Calculated properties

Compound  Symmetry  System  Method  Remark  Result
interstitial H in amorphous In-Ga-Zn oxide (In:Ga:Zn = 5:1:3)  -  168-atom sample no. 1  HSE06  a learned potential made the glass; the activation energy is too high, to judge by measurements  long-range migration barrier from the deepest site (charge +1) 1.20 eV
surface-hydroxylated m-HfO2(001) (7.6 OH_br/nm²)  -  N atom (bonded to 3 H, and to Hf of the surface; donating an H bond to O) of intact adsorbed NH3, coverage 0.95 per nm²  r2SCAN on r2SCAN+rVV10 geometries  -  Bader charge of N (ground state) -1.30 e; Bader charge of N (with the core hole, counting its charge) -1.58 e; adsorbate's gain of Bader electrons with the core hole (which overstates the charge transfer) 0.18
[Hf(C2O4)2(OH)2(H2O)]²⁻(aq)  -  pentagonal bipyramidal, singlet, ligand bound by 4 carboxyl O; ligand, in any protonation state: oxalate  B3LYP-D4/C-PCM with no outer waters  -  shortest bond length from Hf to the ligand's carboxyl O 2.181 Å; longest bond length from Hf to the ligand's carboxyl O 2.231 Å; bond length from Hf to hydroxide 2.033 Å; bond length from Hf to water 2.318 Å
Ga_Hf near the a-HfO2/a-In3GaZn2O8 interface  -  1.2 Å into the amorphous HfO2 from interface 2, at a site bonded to 6 O, Fermi level at the VBM of amorphous In3GaZn2O8, against α-Ga and hcp Hf  r²SCAN  one site in one model; not checked against measurements  formation energy (charge +1) 6.10 eV; formation energy (charge 0) 7.05 eV; formation energy (charge -1) 7.55 eV
monoclinic HfO2(010) between TiN(001) electrodes  -  Ti atom (bonded to 5 N at 2.05 to 2.12 Å; 2.3 Å from the defect's centre; in the electrode's outer plane) at an O vacancy (2.2 Å into the monoclinic HfO2(010) from the electrode's outer plane) in a stack  PBEsol ΔSCF on r2SCAN geometries  atoms' shifts narrowly missed their lab check; one small model of the interface; the stack has a lower, rebuilt form  core-level Ti 2p3/2 binding energy (from the Fermi level, calibrated to one measured line) 455.49 eV; core-level Ti 2p binding-energy shift (relative to the mean line inside the electrode without the defect) -0.03 eV; initial-state part of the Ti 2p shift (relative to the mean line inside the electrode without the defect) -0.04 eV; final-state (screening) part of the Ti 2p shift (relative to the mean line inside the electrode without the defect) 0.01 eV
H2O2-induced oxidation in water of the Al–As linkage in an AlCl2(H2O)–AsH2 cluster representing AlAs  -  3 further explicit waters, etchant at 1 mol/L, multistep oxidation  LC-ωPBE-D3(BJ)/SMD//B3LYP-D4  this method missed its lab check; the change with temperature is unreliable; B3LYP-D4 and ωB97M-V disagree, so the saddle may be misplaced; the metal has fewer neighbors than in many solids, so may react far more easily than its film; the metal may hold too few waters; ωB97M-V's barriers on metals are below measured ones  log10 of the Eyring rate per bond in s⁻¹ (80 °C, 1 mol/L of etchant) -3.4
ScF3(100), fivefold site  -  ligand transfer F* + SiBr4 → Br* + SiFBr3, which hands Br to a top Sc atom (originally bonded to 5 F), 1.62 nm² cell  RPBE//r2SCAN+rVV10  not checked against measurements  energy of the most strongly bound state found (relative to the separated reactants) 0.01 eV; reaction energy (from the most strongly bound state found to the separated products) -0.18 eV
alpha-Al2O3  No. 167  point defect N_O, net spin 1 μB at charge +4 and 0 μB at charge +3  r²SCAN  it has rearranged away from the named sites; the same atoms are lower as another defect; an unsure charge correction; one charge would lose its carrier to a band; such energies were too low in their lab check  vertical emission energy if radiative (electron capture at charge +4) 6.04 eV; vertical photoionization energy (hole release from charge +4) 1.11 eV